Simulation summary

Formula, Symmetry, Theory, Remark, Result
CaCu2In, #62, r²SCAN, -, PDOS(EF) of calcium 3d orbitals per eV per atom of Ca 0.26; PDOS(EF) of copper 3d orbitals per eV per atom of Cu 0.068; PDOS(EF) of indium 5s orbitals per eV per atom of In 0.032; PDOS(EF) of indium 5p orbitals per eV per atom of In 0.48
LiFeF6, #102, r2SCAN+U, -, mean atomic volume 11.5 Å3/atom
EuBiVO5, P-1, r²SCAN, -, mean atomic volume 15.4 Å3/atom
Ba3IrO6, #128, HSE, -, theoretical bandgap energy 1.86 eV
CuRh5S8, #216, r²SCAN, -, mean atomic volume 17.0 Å3/atom
Ra3CaPb2O6, #164, r²SCAN, -, avg. Bader charge (Ra) 1.57 e; avg. Bader charge (Ca) 1.57 e; avg. Bader charge (Pb) 0.98 e; avg. Bader charge (O) -1.37 e
Yb3Co, #62, r²SCAN, -, formation energy from the elements 0.05 eV per atom
Sr3In4Ge2, #12, r²SCAN, "metallic, and in good metals electrons carry most of the heat", bulk-to-shear modulus ratio 1.59; speed of sound (longitudinal) 3.65 km s⁻¹; transverse speed of sound 2.13 km s⁻¹; average elastic wave velocity vm 2.37 km s⁻¹; Debye characteristic temperature 231 K; κ_min 0.47 W/(m K)
Ca5MgZn, #123, r²SCAN, -, CIELAB lightness L* 85; redness (a*) -2; yellowness (b*) 11; C* 11
Ba2PtAuAs2, #187, r2SCAN+rVV10, -, bulk elastic modulus 69 GPa
ZrRuAl3, #221, r²SCAN, -, ε2^inter(0.5 eV) 57; ε2^inter(0.75 eV) 44; ε2^inter(1 eV) 34; ε2^inter(1.25 eV) 23; ε2^inter(1.5 eV) 23; ε2^inter(2 eV) 20
LaYIn, P63/mmc, r²SCAN, -, PDOS(EF) of lanthanum 5d orbitals per eV per atom of La 1.13; PDOS(EF) of lanthanum 4f orbitals per eV per atom of La 0.14; PDOS(EF) of yttrium 4d orbitals per eV per atom of Y 0.98; PDOS(EF) of indium 5s orbitals per eV per atom of In 0.020; PDOS(EF) of indium 5p orbitals per eV per atom of In 0.42
Cs2CuCl5, #107, r2SCAN+rVV10, -, closest Cu–Cl contact distance 2.21 angstrom; closest Cs–Cl contact distance 3.52 angstrom
TiF4, #15, r2SCAN+rVV10, -, splitting of the top two valence bands 0.00 eV
BiVS2, P-1, r²SCAN, -, 24 component of the elastic stiffness tensor in Voigt notation -3.0 GPa; 25 component of the elastic stiffness tensor in Voigt notation 2.4 GPa; 26 component of the elastic stiffness tensor in Voigt notation -0.1 GPa; 34 component of the elastic stiffness tensor in Voigt notation -9.3 GPa; 35 component of the elastic stiffness tensor in Voigt notation 4.2 GPa; 36 component of the elastic stiffness tensor in Voigt notation 0.3 GPa
Cu3Ag, #11, r²SCAN, -, real part of the dielectric constant at a wavelength of 633 nm -11; ε2 at 633 nm 6.3